First-principles data

formula  symmetry  system  theory  remark  result
bcc Cr  -  (311) surface, 4.7 Å thick film  r2SCAN  doubtful  density of states within about 0.2 eV of the Fermi level 0.500 states/eV per atom; spin polarisation near the Fermi level -3.61 %; largest spin moment on one atom 3.747 μB
FeCoAl  P3m1, No. 156  neutral Fe vacancy defect (VFe) (8-fold site), supercell of 36 atoms  r2SCAN  -  mean outward shift of the defect site's first shell of neighbours -0.251 Å; largest shift of a host atom 0.606 Å
PtMn  P4/mmm, No. 123  Al at the Pt position (AlPt), 1-in-16 replacement  r2SCAN  doubtful: the run may have ended in a false, metastable or unconverged electronic or spin state  density of states within about 0.4 eV of the Fermi level 0.335 states/eV per atom; largest spin moment on one atom 4.092 μB
BaMg<sub>2</sub>Zn<sub>2</sub>Ge<sub>2</sub>  R-3m, No. 166  (11-20) surface, 11.2 Å thick film  PET-OMat-S (machine-learned potential)  -  surface energy 0.5 J/m2
V<sub>2</sub>MoCr  Fm-3m, No. 225  -  MACE-MPA-0 (machine-learned potential)  -  longitudinal speed of sound in a polycrystal 6.618 km/s; transverse speed of sound in a polycrystal 2.968 km/s; elastic Debye temperature 418.7 K
YHBr2  R3m  neutral H interstitial, 28-atom cell  LDA  doubtful  net spin moment of the cell 0.333 μB; largest spin moment on one atom 0.039 μB
Mg<sub>2</sub>Cd<sub>4</sub>S<sub>5</sub>Se  Cm, No. 8  Mn at the Cd position (MnCd) (site 2 of 4), 1-in-12 replacement  r2SCAN  -  lattice constant a 15.21 Å; lattice constant b 4.140 Å; lattice constant c 9.804 Å; mean distance from the doped site to its 4 nearest neighbours 2.467 Å; change in volume per atom -0.767 %
Cd4HgZnTe6  R3  As substituting for Te (next to 4 Cd), 1 in 12  r2SCAN  -  lattice constant a 7.846 Å; lattice constant c 22.56 Å; mean distance from the doped site to its 4 nearest neighbours 2.586 Å; change in volume per atom -2.018 %
Hf3Ir5B2  P4/mbm  -  AM05  -  density of states within about 0.4 eV of the Fermi level 0.317 states/eV per atom
Zr<sub>4</sub>AlGe<sub>7</sub>  C2, No. 5  neutral Al-on-Ge antisite (AlGe) (site 5 of 5), supercell of 48 atoms  r2SCAN+SOC  -  density of states within about 0.4 eV of the Fermi level 0.227 states/eV per atom
CsMg2Zn2As3  Pmmm  Au substituting for Zn, 1 in 8  PET-OMAD-S (machine-learned potential)  -  substitution energy 0.3 eV
Si6CGe5  Pm  neutral Ge vacancy (site 5 of 5), 24-atom cell  r2SCAN  -  mean outward shift of the defect site's first shell of neighbours -0.621 Å; largest shift of a host atom 2.442 Å
CaCu2SiSe3Te  Cm  -  PET-OMat-S (machine-learned potential)  -  volume 25 Å³/atom
K<sub>2</sub>S<sub>3</sub>  Cmc2<sub>1</sub>, No. 36  (100) surface, 14.3 Å thick film  r2SCAN  -  electron affinity 3.2 eV
NiFe  P4/nmm, No. 129  (100) surface, 7.3 Å thick film  PBEsol  -  mean distance to the nearest neighbour 2.389 Å; distance between the film's outermost nuclei 5.994 Å; shortest distance between two atoms 2.370 Å
K2N2Cl  C2/m  -  r2SCAN  -  theoretical band gap 0.0 eV
Gd<sub>3</sub>InO<sub>6</sub>  Cmc2<sub>1</sub>, No. 36  neutral Gd vacancy defect (VGd) (site 1 of 2), 40-atom supercell, referenced to the pure elements  r2SCAN  doubtful: it includes the strain energy of another functional's geometry  formation energy 14.5 eV
Ca<sub>5</sub>Ag<sub>4</sub>Zn  -  (101) slab, t<sub>film</sub> ≈ 7 Å, surface ∥ parent {510}_cubic  rev-vdW-DF2  -  work function 3.3 eV
In7AlP8  Fmm2  neutral In vacancy (site 3 of 3), 32-atom cell  r2SCAN  -  theoretical widest gap near the Fermi level 1.224 eV; theoretical gap between filled and empty levels 0.000 eV
MnIr5  Cmmm  (010) surface, 22.7 Å film  r2SCAN  doubtful: it includes the strain energy of another functional's geometry  surface energy 3.0 J/m2
YScIn<sub>2</sub>N<sub>4</sub>  I4/mmm, No. 139  -  r2SCAN  -  lattice constant a 4.695 Å; lattice constant c 9.355 Å
Ga<sub>2</sub>V<sub>2</sub>O<sub>7</sub>  C2/m, No. 12  (010) surface, 8.5 Å thick film  LDA  -  work function 4.9 eV
Sr2GeO4  P21/c  S substituting for O (site 1 of 4), 1 in 16  LDA  -  theoretical widest gap near the Fermi level 3.289 eV; theoretical gap between filled and empty levels 3.289 eV
Hf<sub>4</sub>Bi<sub>2</sub>AsP  P-3m1, No. 164  neutral Hf self-interstitial (Hf<sub>i</sub>), 32-atom supercell, referenced to the pure elements  HSE06  doubtful: it includes the strain energy of another functional's geometry  formation energy 4.1 eV
VTaCSi  P-3m1, No. 164  O at the C position (O<sub>C</sub>) (next to 6 V), 1-in-8 replacement  PBEsol+DMFT  -  largest lasting moment of a d shell in the paramagnet 0.146 μB; largest instantaneous moment of a d shell 1.797 μB
CrCu<sub>8</sub>  I4/mmm, No. 139  (001) surface, 3.6 Å thick film  PBEsol+DMFT  -  largest lasting moment of a d shell in the paramagnet 4.561 μB; largest instantaneous moment of a d shell 4.611 μB
Mg<sub>2</sub>AlNb<sub>6</sub>C<sub>3</sub>  Cm, No. 8  -  HSE06  -  formation energy -0.5 eV/atom
WPO5  C2/c  N substituting for O (site 1 of 3), 1 in 20  r2SCAN  -  lattice constant a 7.393 Å; lattice constant b 7.395 Å; lattice constant c 7.335 Å; mean distance from the doped site to its 2 nearest neighbours 1.826 Å; change in volume per atom -2.902 %
Zr<sub>2</sub>CuTe<sub>4</sub>  I4<sub>1</sub>/amd, No. 141  Ni at the Cu position (NiCu), 1-in-4 replacement  SG4  -  density of states within about 0.4 eV of the Fermi level 0.476 states/eV per atom
CsRb<sub>2</sub>BiF<sub>6</sub>  R3, No. 146  -  B3LYP  -  theoretical widest gap near the Fermi level 6.674 eV; theoretical gap between filled and empty levels 6.674 eV
Au<sub>3</sub>NbTe<sub>4</sub>  P-43m, No. 215  Mg at the Au position (MgAu), 1-in-12 replacement  r2SCAN  -  mean distance from the doped site to its 4 nearest neighbours 2.752 Å; change in volume per atom 1.419 %
LaYO4  Cm  (010) surface, 7.9 Å film  PBEsol  -  ionization energy 4.0 eV